First-principles data

LiYS₂ [R-3m, No. 166]; G0W0@r2SCAN, before the exciton; calculated G₀W₀ quasiparticle gap (excitonic effects neglected): 3.58 eV
Zn₂GeSe₄ [I-42m, No. 121]; G0W0@r2SCAN, before the exciton; calculated G₀W₀ quasiparticle gap (excitonic effects neglected): 2.89 eV
orthorhombic CaTiO3 [Pnma]; G0W0@r2SCAN, before the exciton; calculated G₀W₀ quasiparticle gap (excitonic effects neglected): 4.26 eV
YInN2 [Pmma]; G0W0@r2SCAN, before the exciton; calculated G₀W₀ quasiparticle gap (excitonic effects neglected): 1.34 eV
beta-LiGaO₂; G0W0@r2SCAN, before the exciton; calculated G₀W₀ quasiparticle gap (excitonic effects neglected): 6.20 eV
ordered In₁.₅Ga₀.₅O₃ [Ia-3, No. 206]; G0W0@r2SCAN, before the exciton; calculated G₀W₀ quasiparticle gap (excitonic effects neglected): 3.07 eV
K3BiO4 [P-1]; G0W0@r2SCAN, before the exciton; calculated G₀W₀ quasiparticle gap (excitonic effects neglected): 3.73 eV
Bi₂Ga₄O₉ [Pbam, No. 55]; G0W0@r2SCAN, before the exciton; calculated G₀W₀ quasiparticle gap (excitonic effects neglected): 4.82 eV
Ca₂SnO₄ [Pbam, No. 55]; G0W0@r2SCAN, before the exciton; calculated G₀W₀ quasiparticle gap (excitonic effects neglected): 5.18 eV
LaAuO₃ [Pbcm, No. 57]; G0W0@r2SCAN, before the exciton; calculated G₀W₀ quasiparticle gap (excitonic effects neglected): 3.69 eV
wurtzite-derived CdGeN₂; G0W0@r2SCAN, before the exciton; calculated G₀W₀ quasiparticle gap (excitonic effects neglected): 2.28 eV
Rb₅TbO₄ [Pmmn, No. 59]; G0W0@r2SCAN, before the exciton (remark: 4f levels left out); calculated G₀W₀ quasiparticle gap (excitonic effects neglected): 3.78 eV
LiTl₃Mo₂O₈ [P6₃mc, No. 186]; G0W0@r2SCAN, before the exciton; calculated G₀W₀ quasiparticle gap (excitonic effects neglected): 5.78 eV
NaInGeSe4 [P21/c]; G0W0@r2SCAN, before the exciton; calculated G₀W₀ quasiparticle gap (excitonic effects neglected): 2.92 eV
Li₂SeO₄ [P2₁/c, No. 14]; G0W0@r2SCAN, before the exciton; calculated G₀W₀ quasiparticle gap (excitonic effects neglected): 4.91 eV